At the DFT-HSE06 level, a neutral Cu interstitial in K2AgCuF6 in I4/mmm (30-atom cell) shows a density of states within about 0.4 eV of the Fermi level of 0.244 states/eV per atom.

According to DFT-PBEsol, the (001) NiY2N2 surface in I4/mmm (d_slab = 11.9 Å) has a density of states within about 0.2 eV of the Fermi level of 0.404 states/eV per atom.

At the rMS-RPBEl level, HfTi2SiO8 in Cmm2 (remark: doubtful: it includes the strain energy of another functional's geometry) shows an energy of formation of -2.8 eV per atom.

At the DFT (LDA) level, the (11-20) InHf4C2As surface in P-6m2 (d_slab = 6.7 Å) (remark: doubtful: it includes the strain energy of another functional's geometry) shows a surface energy of 2.5 J/m².

At the DFT-r2SCAN level, NbTi2Sb in P4/mmm shows a volume of 18 Å³ per atom.

At the WC level, CoBaS2O8 in C2/m (remark: doubtful: it includes the strain energy of another functional's geometry) shows an energy of formation of -1.7 eV per atom.

According to TPSS, a neutral aluminum-site vacancy (next to 8 Al and 4 Mo) in Al5RuMo2 in P4/mmm (32-site supercell) has a density of states within about 0.4 eV of the Fermi level of 0.716 states/eV per atom.

According to DFT-r2SCAN, the (100) InPd2Th2 surface in P4/mbm (d_slab = 15.6 Å) has a work function of 3.2 eV.